Pb3SnHgS5 in R3m by HSE06 → ΔE_f -0.39 eV per atom
rock-salt germanium(II) sulfide in No. 225 by LDA → ΔE_f -0.37 eV per atom [expt.: GeS (orthorhombic, Pnma): formation enthalpy -69 kJ/mol, or -0.358 eV/atom]